DFT results

| Compound | Symmetry | System | Functional | Result |
|---|---|---|---|---|
| Zn₂VO₄(100) surface | C2/m | 10.2 Å thin film | PET-OMat-S (machine-learned potential) | γ_surf 0.46 J m⁻² |
| Hf₈C₅N₃ | R3̄m | v_C (q = 0) (site 1 of 3), supercell of 32 atoms | r2SCAN meta-GGA | DOS within ~0.4 eV of EF 0.218 states/eV per atom |
| SrAgVTe₃(001) surface | P2₁/m | 9.4 Å thin film | HISS | highest spin moment of any atom 2.199 μ_B |
| ScBi3O6 | P21/c | - | r2SCAN+rVV10 | mean atomic volume 14.5 A^3/atom |
| Ti₂CuAl₄(112̄0) surface | R3m | 5.6 Å thin film | HSE12 | work function Φ 3.86 eV |
| Y₂FeCo₃(101̄0) surface | P6₃/mmc | 4.4 Å thin film | optPBE-vdW | DOS within ~0.2 eV of EF 1.260 states/eV per atom; spin polarization near the Fermi level -52.89 %; highest spin moment of any atom 2.444 μ_B |
| ReGa₃(100) surface | P4₂/mnm | 9.7 Å thin film | r2SCAN meta-GGA | work function Φ 4.41 eV |
| scheelite-type calcium selenate | - | v_Ca (q = 0), supercell of 24 atoms | MS2 | net spin magnetic moment per cell 2 μ_B; highest spin moment of any atom 0.332 μ_B |
| Sc₂CuGa₃(112̄0) surface | P3m1 | 8.4 Å thin film | PET-OMAD-S (machine-learned potential) | γ_surf 1.49 J m⁻² |
| SrSnS₂ | Cm | - | r2SCAN-L | theoretical Eg 0.68 eV |
| In₈As₅Sb₃ | Pm | Ga_In (site 8 of 8), 1-in-16 replacement | r2SCAN meta-GGA | substitution energy E_sub 0.10 eV |
| SrGa3Al4 | P4/mmm | Sn substituting for Al, 1 in 16 | r2SCAN-L | DOS within ~0.4 eV of EF 0.275 states/eV per atom |